TASK gives an O vacancy near the interface of HfO2/SiO2 on Si(001) (model 2) (depth 2.0 Å into a-HfO2 from the second SiO2–HfO2 interface (interface 3), bonded to 3 Hf) (remark: one site in one model; one charge is only metastable; the defect moves or rebonds away from this site; a nearby site is lower; a lower state of another sort isn't counted; a lower structure may be missing; the same calculation in HSE06 missed its lab check) a transition level above valence band of Si (+2/+1) of 2.92 eV.
r2SCAN predicts that near-interface O interstitial in HfO2/Si(001) (0.7 Å into the Si from interface 1, the upper (001) face of Si against HfO2, bonded to 2 Si at charge 0, bonded to 1 Hf + 2 Si at charge -2) (remark: one site in one model; one charge is only metastable; not converged with the cell's size; the same calculation in HSE06 missed its lab check) has a transition level above valence band of Si (0/-1) of 2.07 eV.
HISS gives a silicon vacancy with 3 added hydrogen atoms near the interface of Si3N4 on silicon(001) (z = 1.2 Å into Si, with z = 0 at interface 1) (remark: one site in one model; a nearby site is lower; a lower state of another sort isn't counted; includes a wider rearrangement of the stack; its depth differs with its charge; the same calculation in HSE06 missed its lab check) a transition level above valence band of Si (+1/0) of 0.18 eV.
HISS predicts that an O vacancy with added H near the interface of Si4O5N2 on Si(001) (4.7 Å into the amorphous Si4O5N2 from interface 1) (remark: one site in one model; the same calculation in HSE06 missed its lab check) has a transition level above valence band of Si (+1/0) of 0.71 eV.